Calculated properties

* Al-for-Hf substitution at a (011)-plane 90° domain wall with head-to-tail polarization in the Pca2_1 phase of HfO₂, a twin that exchanges b and c, by the operation (a,c,b), charge -1, defect at (0.5, 0.5, 0) of the non-polar parent's cell, one defect per 74 Å² of wall: HSE06 on r²SCAN+rVV10 geometries (remark: not checked against measurements; the two domains differ here, though by symmetry they shouldn't; the periodic cell distorts the wall's potential step; uncorrected for its images' field, which can attract the wall) absolute energy difference between the two domains 0.042 eV
* H-terminated Si(110) (apart from the reaction site), band of the bend of SiH bonded to three Si (mixed with the wag of PH2 bonded to Si; 7 modes per cell) at the reacting site after the step PH3(g) → PH2* + H* (at two bonded surface atoms (bare Si and bare Si)), 1.3 nm² cell: r²SCAN+rVV10 (remark: the product may have lower forms) harmonic wavenumber of the lowest mode in the band 608 cm-1, harmonic wavenumber of the highest mode in the band 655 cm-1, band position in the harmonic approximation with the electric vector perpendicular to the surface 626 cm-1, IR frequency in the harmonic approximation, with the E-field along the surface 632 cm-1
* gas-phase electron-impact dissociative ionization Ca(OH) + e⁻ → Ca⁺ + OH + 2e⁻: ωB97M-V//ωB97X-D3(BJ) (remark: not checked against measurements) reaction threshold energy from thermochemistry at 0 K 10.06 eV
* Mn-doped stepped Ir(211) (one dopant atom on the Ir site 2.2 Å below the surface): RPBE on rescaled rev-vdW-DF2 geometries (remark: the same calculation in rev-vdW-DF2 missed its lab check on pure metals; its moment differs between functionals, so its structure may too) substitution energy relative to an isolated Mn atom and bulk Ir -4.17 eV, segregation energy relative to the equivalent site 4.6 Å below the surface (negative if this site is favored) -0.32 eV
* the 180° domain wall on (010) in polar orthorhombic (Pca21) ZrO2, with the tetragonal pattern reversed and the polar layers in register, which is locally Pbca, at -1% biaxial strain across the polar axis: r²SCAN+rVV10 (remark: not checked against measurements) domain-wall energy -41.7 mJ/m², areal energy barrier for the whole domain wall to move by one step, oxygen not leaving its cation tetrahedron 441.8 mJ/m², E_crit for rigid DW motion (0 K, O remaining in its cation tetrahedron) 24 MV/cm, change of P across the DW, with O remaining inside its cation tetrahedron 114.3 μC/cm², lattice expansion perpendicular to the wall plane -3 pm
* HfCl₄* on diamond(100)-2×1 with singly H-terminated dimer atoms, coverage 0.99 per nm², intact: r²SCAN+rVV10 E_def(surface) 0.00 eV, distortion energy of the adsorbate, E_dist,ads 0.00 eV, interaction energy between the deformed adsorbate and the deformed surface -0.38 eV, E_c^nl contribution to E_ads -0.32 eV, ΔZPE of adsorption 0.01 eV, maximum adsorbate vibrational wavenumber (harmonic approximation) 399 cm-1
* Si₂H₆ on Si-terminated Mo₃Si(110): detailed balance with unit sticking on rev-vdW-DF2 (remark: this method missed its lab check on binding energies; an adsorbate has partly split) desorption rate constant at 200 °C, log10(k/s⁻¹) -0.1, desorption rate constant at 300 °C, log10(k/s⁻¹) 3.0, desorption rate constant at 400 °C, log10(k/s⁻¹) 5.1
* wurtzite InN (P63mc), H on N's site, charge +2, no free-carrier scattering, 1e20 defects/cm³, averaged over directions: r²SCAN + T-matrix and Boltzmann transport (remark: this method missed its lab check on dopants that give free carriers; the defect's scattering is probably a little low; rough, as an atom is too loosely held to be harmonic) loss of lattice thermal conductivity (LTC) at 300 K 67 %, additional thermal resistivity at 300 K 17 m K/kW
* loss of H⁺ from the neutral complex [Ta(H₃SiO₄)(OH)₄(H₂O)] to give [TaO(H₃SiO₄)(OH)₃(H₂O)]⁻ in water, ligand, in any protonation state: silicate: DLPNO-CCSD(T)/CBS//B3LYP-D4 plus ωB97M-V/SMD solvation with no outer waters and a literature proton hydration energy (remark: the same calculation in ωB97M-V/SMD missed its lab check; the method's mean absolute error on like measurements is 4.4 log units) ionisation constant pKa at 25 °C 3.1
* electron-induced heterolytic cleavage of gas-phase ZnS into the Zn cation and the S anion: PBE0-D3(BJ)//ωB97X-D3(BJ) (remark: not checked against measurements) reaction threshold energy from thermochemistry at 0 K 8.63 eV
* AlPt₃ (#140), r2SCAN structure: hybrid DFT (HSE06) (remark: the lattice has imaginary phonons at 295 K in one or more functionals) mean Fermi velocity v_F 6.04 ×10⁵ m/s
* Sn_Nb point defect in R3c LiNbO₃, located at the 180° domain wall with wall plane (112̄0), the Y wall, charge -1, defect at (0, 0, 0) of the non-polar parent's rhombohedral cell, one defect per 82 Å² of wall: r²SCAN+rVV10 (remark: not checked against measurements; uncorrected for its images' field, which can attract the wall) barrier to the wall stepping through the defect in the more favourable direction 0.138 eV, migration barrier for the domain-wall step through the defect, harder direction 0.138 eV, overall energy barrier for the domain wall to pass the defect, easier direction 0.355 eV, ΔE_barrier for the DW to pass the defect, overall, harder direction 0.355 eV
* OH-terminated α-quartz SiO₂(0001) with 9.7 geminal OH groups per nm², ordered monolayer of the aminosilane C10H17NSi (O-H* + R-SiMe2(NMe2) → O-SiMe2R* + HNMe2, R = phenyl), 2.44 molecules per nm², 2 per cell: r²SCAN+rVV10 on rev-vdW-DF2 geometries (remark: this kind of calculation missed its lab check; such changes were mostly too negative) vacuum level shift ΔE_vac on coating, excluding band bending -1.01 eV
* amorphous oxide of In and Zn in the atomic ratio 1:2, Zn atom (bonded to 5 O; to 4 O without the defect; 2.77 Å from the defect) at interstitial H (charge -1; as H on metal; nearest metals Zn at 1.6 Å, In at 2.0 Å, Zn at 2.3 Å, Zn at 2.8 Å and In at 3.3 Å): HSE06 on r²SCAN geometries (remark: such values missed their lab check; a learned potential made the glass; usually not the lowest form at this charge) ⁶⁷Zn quadrupolar coupling constant C_Q -24.4 MHz
* single S atom adsorbed on free-standing puckered SnS monolayer: dielectric-dependent range-separated hybrid r²SCAN (remark: an unsure charge correction; such values missed their lab check) (2+/0) defect level above the top of the valence band 0.51 eV, (2+/0) defect level below the bottom of the conduction band 2.57 eV, ε(+2/0) vs. vacuum -5.16 eV
* rutile TiO2 with 2 La for Ti and 1 O vacancy in 8 formula units, lowest arrangement found, stress-free, space group P1, the ideal rutile cell's axes a ≤ b: PBEsol on r²SCAN+rVV10 geometries (remark: not checked against measurements; the rutile cell is probably only metastable; the rutile cell is partly reconstructed) average Born effective charge of O along the a axis -2.44 e, site-averaged b-axis Born effective charge of oxygen -2.51 e, mean oxygen Born dynamical charge along c -2.83 e
* copper dialuminide (#140), substitutional Zr impurity at the Al site (Zr_Al): optB86b-vdW on r²SCAN geometries (remark: not checked against measurements) solution energy of Zr relative to bulk Zr and bulk Al -0.61 eV
* tantalum disilicide (#180), Sn substituting for Si at the (0001) stacking fault, with a shift of 1/6[2-1-10]: DFT (r2SCAN) Q_Bader(Sn), site nearest the fault plane -0.11 e, distance between tin and its closest atom, for Sn on the site nearest the fault plane 2.684 Å, net atomic charge of Sn from Bader analysis, far from the fault -0.14 e, shortest interatomic distance to Sn at a site far from the fault 2.671 Å, relaxation volume far from the fault 9.2 Å^3
* SiMeCl3 adsorbed on bare NiAl(110), coverage 1.08 per nm², intact: vdW-DF2 (remark: the same calculation in r2SCAN+rVV10 missed its lab check; at best metastable, as a reacted form is lower in r2SCAN+rVV10) adsorbate binding energy E_b (more negative = stronger binding) -0.36 eV
* HfO₂:Ti (Pca2₁, Ti on 3.12% of cation sites), stress-free, one quasi-random Hf31TiO64 cell, single domain, axis 1 the long one and 3 along the polarization as counted from fluorite: DFT (LDA) (remark: not checked against measurements) stress-form piezoelectric constant (e33) -1.49 C/m2, stress-form piezoelectric constant (e31) -1.42 C/m2, stress-form piezoelectric constant (e32) -1.44 C/m2, stress-form piezoelectric constant (e15) -0.21 C/m2, stress-form piezoelectric constant (e24) 0.74 C/m2
* Ge(100) 2×1 with both atoms of every dimer bearing one Br, etch step (*Ge)2(*GeBr)GeBr → the surface without it + GeBr2(g) (GeBr2 leaving, with its neighbour's Br), 1.28 nm² cell: r²SCAN+rVV10 (remark: this method missed its lab check on desorption; for the first to leave a perfect terrace) net reaction energy after product desorption 3.81 eV, energy of the desorbed gaseous product relative to its adsorbed state 0.87 eV
* bare (100) face of TiN, reaction [C6H5S]* + Ru(tmm)(CO)3 → [C6H5S]Ru(tmm)(CO)2* + CO (Ru(tmm)(CO)3 = tricarbonyl(trimethylenemethane)ruthenium) at a full inhibitor layer of benzenethiol (bound by PhSH → C6H5S* + ½ H2; 2.8 per nm²), 1.78 nm² cell: optB88-vdW//r²SCAN+rVV10 (remark: not checked against measurements; a higher saddle may lie on the way; a spectator ligand has slipped on or left its metal; an unconfirmed saddle; its electronic state is in doubt) activation barrier from the adsorbed state 1.45 eV
* protolytic elimination of HCl from BCl₃ + CH₃CH(CH₃)OH to form BCl₂OCH(CH₃)₂ in the gas phase: r²SCAN-D4//ωB97X-D3(BJ) heat of reaction ΔH at 298 K -68.8 kJ/mol
* rhodium (#225), B step edge (close-packed, triangular microfacet) on the (111) face, unreconstructed, one layer high, from the vicinal (221) surface with terraces 7.7 Å wide, mean over the Rh atoms with 9 neighbours within 3.20 Å: DFT (PBEsol) outward displacement from the bulk position normal to the vicinal surface -0.06 Å, mean bond strain with respect to the bulk crystal -1.0 %, occupied d-band center relative to the Fermi level -2.64 eV